First-principles data

- zinc-blende CdS in F-43m: PBE (remark: doubtful) mean electronic relative permittivity 6.282; vs measured: electronic permittivity 5.27 (zincblende)
- AlN in P63/mmc, started as NiAs type: PBE mean electronic relative permittivity 5.327, long-wavelength refractive index (mean over directions) 2.308, birefringence (extraordinary less ordinary index) 0.041; vs measured: AlN (P63mc): electronic permittivity 4.6; AlN (wurtzite, P63mc): refractive index 2.2 (300 K)